Simulation summary

* gamma-TiCu: WC (remark: doubtful) average vF 3.869 10⁵ m/s
* cubic Cr2CoPb (space group #225): GGA-PBE average vF 2.433 10⁵ m/s, maximum local spin moment 3.038 μB
* 1T-VTe2 (space group P-3m1): GGA-PBEsol (remark: doubtful) average vF 3.207 10⁵ m/s
* PbP (space group P4/mmm): r2SCAN+D3(BJ) (remark: doubtful) average vF 11.35 10⁵ m/s
* AgGaSn (space group I4mm), +2% biaxial strain in the (001) plane, other dimensions held: GGA-PBEsol (remark: doubtful) average vF 10.28 10⁵ m/s, E_strained − E_unstrained 6.806 meV per atom
* HfTe2 (space group P-3m1): LDA (remark: doubtful) average vF 5.200 10⁵ m/s
* hexagonal ordered Ta0.5Nb0.5P (space group #187), (0001) biaxial strain, ε = +1.5%: GGA-PBEsol average vF 3.677 10⁵ m/s, E_strained − E_unstrained 6.078 meV per atom, average in-plane normal stress (+ tensile, − compressive) 4.304 GPa
* cubic Re2CoGa (space group #225): r²SCAN (remark: doubtful) average vF 2.904 10⁵ m/s
* cubic Li3Ge (space group #225), in the unit cell of In3Ge: PW91 average vF 5.478 10⁵ m/s
* orthorhombic CoPt2Fe (space group #47): GGA-PBE average vF 3.067 10⁵ m/s, spin polarization ratio near the Fermi energy -59.80 %, maximum local spin moment 3.005 μB, Drude plasma energy ħω_p averaged over directions 6.079 eV, (ρλ)_avg over directions 7.631 10⁻¹⁶ Ω m²
* hexagonal NiTe, (0001)-plane biaxial strain: -1.5%, cell clamped out of plane: LDA (remark: doubtful) average vF 4.928 10⁵ m/s
* trigonal RuCrN2 (space group #156): GGA-PBEsol (remark: doubtful) average vF 2.499 10⁵ m/s
* hcp Ni: WC (remark: doubtful) average vF 1.983 10⁵ m/s
* L12 FePd3: GGA-PBEsol average vF 2.875 10⁵ m/s, spin polarization ratio near the Fermi energy -48.01 %, maximum local spin moment 3.249 μB [experimental value: ordered moment 2.72 μB (Cu3Au type, for Fe, ordered state)]
* tetragonal LuPb2 (space group #139): TPSS (remark: doubtful) average vF 6.608 10⁵ m/s
* Pd2GeSi (space group P4mm): revTPSS average vF 7.268 10⁵ m/s